Computed values

According to transition-state theory on RPBE with r2SCAN+rVV10's prefactor, a single Cu adatom on Cu(111) with Pd in a quarter of its top layer (remark: not checked against measurements; the added element's arrangement is assumed) has a rate per path of hopping in the easiest direction (25 °C) of 2.7e+10 s⁻¹ and a rate per path of hopping in the easiest direction (100 °C) of 6.3e+10 s⁻¹.
According to transition-state theory on r2SCAN+rVV10 with RPBE's prefactor, Co adatom (single) on Co(0001), top layer Co_3Ni in composition (remark: not checked against measurements; the added element's arrangement is assumed) has a rate per path of hopping in the easiest direction (25 °C) of 6.6e+09 s⁻¹, a rate per path of hopping in the easiest direction (100 °C) of 2.2e+10 s⁻¹ and a rate per path of hopping in the easiest direction (250 °C) of 8.4e+10 s⁻¹.
According to transition-state theory on r2SCAN+rVV10, a single Mo adatom on two layers of pseudomorphic Re on Ru(0001) (remark: not checked against measurements; the added element's arrangement is assumed) has a rate per path of hopping in the easiest direction (25 °C) of 2.5e+06 s⁻¹, a rate per path of hopping in the easiest direction (100 °C) of 4e+07 s⁻¹, a rate per path of hopping in the easiest direction (250 °C) of 9.5e+08 s⁻¹ and a rate per path of hopping in the easiest direction (400 °C) of 5.5e+09 s⁻¹.
At the transition-state theory on r2SCAN+rVV10 level, a single Mo adatom on the W(110) surface whose outermost layer is one-quarter In (remark: not checked against measurements; the added element's arrangement is assumed) shows a rate per path of hopping in the easiest direction (25 °C) of 1.6e-21 s⁻¹, a rate per path of hopping in the easiest direction (100 °C) of 1e-14 s⁻¹, a rate per path of hopping in the easiest direction (250 °C) of 6e-07 s⁻¹ and a rate per path of hopping in the easiest direction (400 °C) of 0.012 s⁻¹.
At the transition-state theory on RPBE with r2SCAN+rVV10's prefactor level, a lone Cu adatom on two epitaxial Ag monolayers strained to the in-plane lattice of the underlying Mo(110) (remark: not checked against measurements; probably depends on the cell's size; the added element's arrangement is assumed; only a scale, as the barrier is under 3 kT) shows a rate per path of hopping in the easiest direction (400 °C) of 1.9e+11 s⁻¹.
According to transition-state theory on RPBE with rev-vdW-DF2's prefactor, a single Cu adatom on bare TiN(111), ending in Ti (remark: the same calculation in r2SCAN+rVV10 missed its lab check on barriers; the program warned about an electronic state; the slab's magnetism may be an artefact) has a rate per path of hopping in the easiest direction (25 °C) of 3.8e+10 s⁻¹ and a rate per path of hopping in the easiest direction (100 °C) of 8.2e+10 s⁻¹.
At the transition-state theory on PBEsol with r2SCAN+rVV10's prefactor level, a lone Ru adatom on 3% biaxially compressed Ir(111) (remark: not checked against measurements) shows a rate per path of hopping in the easiest direction (25 °C) of 5.2e+08 s⁻¹, a rate per path of hopping in the easiest direction (100 °C) of 2.7e+09 s⁻¹, a rate per path of hopping in the easiest direction (250 °C) of 1.8e+10 s⁻¹ and a rate per path of hopping in the easiest direction (400 °C) of 5.1e+10 s⁻¹.
According to transition-state theory on PBEsol with r2SCAN+rVV10's prefactor, a single Mo adatom on the Ta(110) surface whose outermost layer is one-quarter Al (remark: not checked against measurements; the added element's arrangement is assumed) has a rate per path of hopping in the easiest direction (25 °C) of 2.6e-10 s⁻¹, a rate per path of hopping in the easiest direction (100 °C) of 8.4e-06 s⁻¹, a rate per path of hopping in the easiest direction (250 °C) of 1.1 s⁻¹ and a rate per path of hopping in the easiest direction (400 °C) of 800 s⁻¹.
According to transition-state theory on r2SCAN+rVV10 with PBEsol's prefactor, Rh adatom (single) on Rh(111), top layer Rh_3Si in composition (remark: not checked against measurements; the slab's magnetism may be an artefact; the added element's arrangement is assumed) has a rate per path of hopping in the easiest direction (25 °C) of 2.8e-06 s⁻¹, a rate per path of hopping in the easiest direction (100 °C) of 0.012 s⁻¹, a rate per path of hopping in the easiest direction (250 °C) of 160 s⁻¹ and a rate per path of hopping in the easiest direction (400 °C) of 31000 s⁻¹.